Computed values

formula; space group; case; functional; remark; result
one Pb atom on free-standing monolayer h-BN with a 21.8° tilt boundary of pentagons and heptagons, with B-B bonds; -; -; HSE06+rVV10 on r2SCAN+rVV10 geometries; "not checked against measurements; assumes that the spin changes freely"; "barrier to pass through the sheet from where it lands (from above) 7.47 eV; barrier to pass through the sheet from where it lands (from below) 7.47 eV"
non-crystalline In-Zn oxide of metal composition In:Zn = 1:3; -; O atom (bonded to 2 In and 3 Zn at 2.00 to 2.39 Å), defect-free, melt-quenched sample 2; LAK on r2SCAN geometries; "such values missed their lab check; a learned potential made the glass"; quadrupole coupling C_Q of ¹⁷O -2.35 MHz
H-terminated Si(001)-(2×1) except at the reaction site; -; reaction H2O(g) → OH* + H* (dissociative adsorption) at the two atoms of one dimer (bare Si and bare Si), in-plane supercell area 2.36 nm²; HSE06-D3(BJ)//r2SCAN+rVV10 with a CCSD(T) cluster correction; not checked against measurements; "adsorption energy before reaction (negative if bound) -0.67 eV; reaction energy (from the separated reactants to the product) -2.71 eV"
a free-standing (111) film of 5 cation layers cut from cubic P-43m ZrO2; -; at +1.5% biaxial strain, bare, held to its symmetry; LDA on r2SCAN+rVV10 geometries; "not checked against measurements; keeps its phase only while its symmetry is held"; "surface energy (mean of both faces, relative to the equally strained crystal) 1.48 J/m²; energy relative to the bulk monoclinic (P21/c) phase without strain 523.5 meV per cation; magnitude of the difference between its faces' vacuum levels 0.08 eV"
gas-phase reaction e + GeCl(NH2)2 → Ge(NH2)2 + Cl⁺ + 2e; -; -; ωB97M-V//ωB97X-D3(BJ); not checked against measurements; thermochemical threshold energy at 0 K 14.96 eV
a free-standing (0001) film of 6 cation layers cut from layered hexagonal (P63/mmc) AlN; -; indexed on a 3.3 × 3.3 × 4.1 Å cell, bare; r2SCAN+rVV10; not checked against measurements; "mean cation Bader charge in cation layer 1 (counted from the surface, mean of both faces) 2.41 e; mean cation Bader charge in cation layer 2 (counted from the surface, mean of both faces) 2.44 e; mean cation Bader charge in cation layer 3 (counted from the surface, mean of both faces) 2.45 e"
bare TiN(100) surface; -; "reaction RuCp2 → C10H9Ru* + H* (by C-H scission, with the H going to the surface's N; RuCp2 = bis(cyclopentadienyl)ruthenium) at a full inhibitor layer of butanethiol (bound by BuSH → C4H9S* + ½ H2; 5.6 per nm²), in-plane cell area 1.78 nm²"; r2SCAN+rVV10; "not checked against measurements; from a constrained structure, not a true saddle; the inhibitors move aside, over an unknown barrier; the reference layer relaxed to a lower form"; "transition-state energy (relative to the separated reactants) 6.24 eV; activation barrier (from the adsorbed state) 6.70 eV; shift of the transition-state energy by the inhibitor (inhibited less uninhibited surface, each at its best site) 6.01 eV"
free-standing wz-GaN(10-10) (bulk space group P6_3mc, thickness of 6 cation layers); -; -2% in-plane biaxial strain, unpassivated; r2SCAN+rVV10; "not checked against measurements; the k-mesh can miss a band edge"; "ionisation energy (mean of both faces) 5.83 eV; electron affinity (mean of both faces) 3.91 eV; calculated band gap (counting any surface states) 1.92 eV"
the reaction Al(CH3)2ClF* + RuF4* → Ru(CH3)F4* + Al(CH3)ClF* on Al-terminated RuAl(100); -; -; rev-vdW-DF2; this method puts whole depositions too far uphill; reaction energy (each species adsorbed separately) 0.17 eV
surface-bound Al(N(CH3)2)(CH3)2 on Al3Ti (110), Al-terminated; -; -; optB88-vdW//rev-vdW-DF2; "the same calculation in rev-vdW-DF2 missed its lab check on binding energies; some starts fell apart, so it may be short-lived"; "harmonic free energy of adsorption at 10 Pa (200 °C) -0.14 eV; harmonic free energy of adsorption at 10 Pa (300 °C) 0.17 eV; harmonic free energy of adsorption at 10 Pa (400 °C) 0.47 eV"
reaction Me-amd* → CH3NC(CH3)NCH2* + H* on Al/Ir-terminated IrAl(110); -; Me-amd: N,N'-dimethylacetamidinate; harmonic transition-state theory on r2SCAN+rVV10//rev-vdW-DF2; the same calculation in rev-vdW-DF2 missed its lab check on barriers; "log10 of the forward rate constant in s⁻¹ (200 °C) 7.3; log10 of the forward rate constant in s⁻¹ (300 °C) 8.3; log10 of the forward rate constant in s⁻¹ (400 °C) 9.0; log10 of the backward rate constant in s⁻¹ (300 °C, per site at unit coverages) 2.9"
4H-SiC; -; Ru substituting for Si, polytype 4H, site Si_h, charge state 0, N_def = 1E20 cm^-3; PBEsol (partly with r2SCAN force constants) + T-matrix and Boltzmann transport; "the same calculation in r2SCAN missed its lab check; from a small supercell, whose images affect the defect strongly"; "mean phonon-defect scattering rate (2 THz) 1.1 ns⁻¹; mean phonon-defect scattering rate (3 THz) 14 ns⁻¹; mean phonon-defect scattering rate (4 THz) 460 ns⁻¹; mean phonon-defect scattering rate (6 THz) 76 ns⁻¹; mean phonon-defect scattering rate (8 THz) 72 ns⁻¹; mean phonon-defect scattering rate (12 THz) 81 ns⁻¹"
bare (0001) face of ruthenium; -; "reaction Ru(dmbd)(CO)3 → Ru(dmbd)(CO)2* + CO* (Ru(dmbd)(CO)3 = tricarbonyl(2,3-dimethylbutadiene)ruthenium) at a full inhibitor layer of butanal (bound by butanal → C4H7O* + ½ H2; 3.8 per nm²), less one molecule per cell,, in-plane cell area 1.57 nm²"; r2SCAN+rVV10; "not checked against measurements; a higher saddle may lie on the way; an unconfirmed saddle; the inhibitors move aside, over an unknown barrier"; transition-state energy (relative to the separated reactants) -3.02 eV
amorphous multicomponent oxide with In, Ga and Zn cations in a mole ratio of 1:3:6; -; "Ga atom (bonded to 4 O; 3.95 Å from the defect) at an O vacancy holding two H (charge +2; as one H on metal and a hydroxyl; the missing O was bonded to 1 In, 1 Ga and 1 Zn; nearest metals Ga at 2.1 Å, Zn at 2.5 Å, In at 2.7 Å, Zn at 3.3 Å and Ga at 3.5 Å)"; HSE06 on r2SCAN geometries; "such values missed their lab check; a learned potential made the glass"; quadrupole coupling C_Q of ⁷¹Ga 23.1 MHz
clean alpha-Al2O3 (0001); -; ordered monolayer of the carboxylic acid C12H24O3 (R-COOH → RCOO* + H*, R = 11-hydroxyundecyl, H* on a surface anion), grafting density 5.11 molecules/nm², 1 per simulation cell; r2SCAN+rVV10 on rev-vdW-DF2 geometries; not checked against measurements; reaction energy per molecule (from the uncoated surface and the gas, negative if favourable) -3.18 eV
InGaZnO4; P2/m; Re on Ga's site, Ga and Zn ordered in rows, charge +3, spin 1/2, about Cs symmetry, nucleus: In with 6 O at 2.11 to 2.36 Å, 3.72 Å from the atom with the most spin, mean of 2 alike; PBEsol on HSE06 geometries; -; net spin on the atom (in its Voronoi cell) 0.003 electrons
*SiHOH → *SiOH + *H over W(110); -; -; RPBE//rev-vdW-DF2; -; activation barrier from the adsorbed reactant 0.04 eV
SiMe2Cl2 adsorbed on bare anatase TiO2(101); -; coverage 0.86 per nm², reacted: split into SiC2H6Cl (on O and Ti) and Cl (on Ti), 1 Si-Cl bond opened; r2SCAN+rVV10; "not checked against measurements; other products may be lower"; reactive adsorption energy from the gas (negative if exothermic) -1.53 eV
baddeleyite-type HfO2; -; Al–Sn defect pair (Al_{Hf}–Sn_{Hf}), charge state -3; r2SCAN meta-GGA; such values missed their lab check; "initial-state O 1s binding-energy shift from the perfect crystal (one atom 0.9 Å from the defect's centre) -1.14 eV; initial-state O 1s binding-energy shift from the perfect crystal (one atom 2.1 Å from the defect's centre) -0.67 eV; initial-state O 1s binding-energy shift from the perfect crystal (one atom 2.3 Å from the defect's centre) -0.74 eV; initial-state O 1s binding-energy shift from the perfect crystal (one atom 2.7 Å from the defect's centre) -0.97 eV; initial-state O 1s binding-energy shift from the perfect crystal (one atom 3.1 Å from the defect's centre) -0.83 eV; initial-state O 1s binding-energy shift from the perfect crystal (one atom 3.2 Å from the defect's centre, the 3rd highest in value of 3 sorts there) -0.84 eV"
clean β-Si3N4(0001) surface; -; etch step SOCl2(g) → Cl (on 1 Si) + SOCl (on 1 N and 1 Si) (SOCl2 breaking its S-Cl bond), A_cell = 1.50 nm²; r2SCAN+rVV10; "not checked against measurements; no saddle was found; the surface is metastable, as it has a lower form"; activation barrier (from the start of the path) 0.00 eV
a-SiO2 with a free-OH surface coverage of 1.4 groups/nm²; -; etch step (*O)3Si(OH) + HF(g) + H2O(g) → (*O)2SiF(OH) + *OH + H2O(g) (HF breaking the Si-O back bond, with H2O as the proton's relay), initial coordination shell of the reacting Si: 4 O at 1.62, 1.63, 1.65 and 1.66 Å, scissile bond 1.66 Å, supercell area 1.45 nm²; rev-vdW-DF2//r2SCAN+rVV10; "not checked against measurements; one patch of a glass that a learned potential made; one site of one small amorphous model; other bonds change too; the surface is metastable, as it has a lower form"; "reaction energy (from the separated reactants to the separated products) -1.74 eV; desorption energy of the gaseous product 0.66 eV"
bare (110) face of molybdenum; -; "Mo(CO)6 adsorbed on a full inhibitor layer of trimethylamine (bound by NMe3 → C3H8N* + ½ H2; 3.3 per nm²), less one molecule per cell,, in-plane cell area 1.54 nm²"; optB88-vdW//r2SCAN+rVV10; not checked against measurements; molecular adsorption energy (negative if bound) -0.79 eV
amorphous AlOF; -; reaction Al* + 3 F* + SiBr4(g) → Al vacancy + AlF2Br(g) + SiFBr3(g) at a top Al atom (originally bonded to 4 F and 2 O), in a rebuilt form of the surface, 1.39 nm² cell; HSE06-D3(BJ)//r2SCAN+rVV10; "r2SCAN+rVV10 missed its lab check on which materials etch; one site of one small amorphous model"; overall reaction energy per atom removed 5.01 eV
RhAl; Pm-3m; suspended (110)-oriented film, 1.05 nm in thickness,, 5-atomic-layer slab, ordered Cl adsorption on the top side at a coverage of 8 × 10¹⁴ atoms/cm²; r2SCAN meta-GGA; this method missed its lab check on elements' work functions; work function (mean of the top and bottom faces) 5.05 eV
anatase TiO2 with 1 Al for Ti and 1 interstitial H in 16 formula units; -; lowest arrangement found, stress-free, space group P1, the ideal anatase cell's axes a ≤ b; PBEsol on r2SCAN+rVV10 geometries; not checked against measurements; "mean Born effective charge of O along a -3.16 e; mean Born effective charge of O along b -3.09 e; mean Born effective charge of O along c -2.73 e; mean Born effective charge of H along a 0.59 e; mean Born effective charge of H along b 0.62 e; mean Born effective charge of H along c 0.46 e"
adsorbate-free Co (0001) facet; -; "Ge atom (in GeH; bonded to H, and to 3 Co of the surface) of reacted GeH4 (split into GeH (on Co) and 3 × H (on Co)), θ = 1.19 nm⁻²"; r2SCAN on r2SCAN+rVV10 geometries; other products may be lower; "Bader charge of Ge (ground state) 0.40 e; Bader charge of Ge (with the core hole, counting its charge) 0.03 e; local spin moment of Ge (ground state) -0.13 μB; local spin moment of Ge (with the core hole) 0.02 μB; adsorbate's gain of Bader electrons with the core hole (which overstates the charge transfer) 1.28"
reaction NiCp2* → Ni(Cp)* + (Cp)* on Ni-terminated δ-Ni2Si(100) (axes b < a < c); -; -; RPBE//rev-vdW-DF2; "DFT didn't follow the whole path; the saddle is mainly another motion than the bond's breaking"; "activation barrier from the adsorbed reactant 1.12 eV; energy of the transition state relative to the gas-phase reactant 0.70 eV"
reaction Rh(hfac)* + O* → Rh* + CF3C(O)2CHC(CF3)O* on Rh(111); -; hfac: hexafluoroacetylacetonate; harmonic transition-state theory on r2SCAN+rVV10//rev-vdW-DF2; "the same calculation in rev-vdW-DF2 missed its lab check on barriers; the saddle is only one stage's, and another may be higher; DFT didn't follow the whole path; the slab's lower magnetic state isn't used"; "log10 of the forward rate constant in s⁻¹ (200 °C, per site at unit coverages) -4.2; log10 of the forward rate constant in s⁻¹ (300 °C, per site at unit coverages) -1.3; log10 of the forward rate constant in s⁻¹ (400 °C, per site at unit coverages) 0.8; log10 of the backward rate constant in s⁻¹ (300 °C, per site at unit coverages) 7.5"
aqueous equilibrium [MoO2(C6H4O2)(OH)(H2O)]⁻ ⇌ [MoO3(C6H4O2)]²⁻ + H2O + H⁺; -; ligand, in any protonation state: catecholate; r2SCAN-D4/SMD//B3LYP-D4 with no outer waters and a literature proton hydration energy; "the same calculation in ωB97M-V/SMD missed its lab check; the method's mean absolute error on like measurements is 4.0 log units"; pKa at 25 °C 8.3
Si–Si bond cleavage in the silicon cluster model SiH(SiH3)2-SiH3 by aqueous HO2⁻ with the O–O bond left intact; -; explicit solvation by 3 further H2O, 1 mol dm⁻³ etchant, by an associative mechanism; PBE0-D3(BJ)/SMD//B3LYP-D4; this method missed its lab check; "Gibbs energy barrier at 25 °C (largest rise from the reactants or any minimum reached first) 83.2 kJ/mol; log10 of the Eyring rate per bond in s⁻¹ (25 °C, 1 mol/L of etchant) -1.8"
non-crystalline In-Ga oxide of metal composition In:Ga = 1:5; -; "Ga atom (with a share of the trapped electrons; neighbours O at 1.90, 1.90 and 1.92 Å; nearest metal Ga at 2.56 Å; 1.35 Å from the defect) at an O vacancy (charge 0; the missing O was bonded to 4 Ga; nearest metals Ga at 1.3 Å, Ga at 1.6 Å, Ga at 2.3 Å, Ga at 2.3 Å and Ga at 3.4 Å)"; HSE06 on r2SCAN geometries; "such values missed their lab check; a learned potential made the glass; the sign means little, as η is near 1"; "quadrupole coupling C_Q of ⁷¹Ga -20.8 MHz; field-gradient asymmetry η 1"
Pb2P3O10; Cm; r2SCAN structure, axes c < a < b; r2SCAN+SOC + Boltzmann transport with a constant mean free path; not checked against measurements; "transverse orbital magnetoresistance Δρ/ρ (averaged over three axes, with field times mean free path at 100 T nm) 1.2 %; transverse orbital magnetoresistance Δρ/ρ (averaged over three axes, with field times mean free path at 1000 T nm) 34 %; longitudinal orbital magnetoresistance Δρ/ρ (averaged over three axes, with field times mean free path at 100 T nm) 0.44 %; longitudinal orbital magnetoresistance Δρ/ρ (averaged over three axes, with field times mean free path at 1000 T nm) 14 %"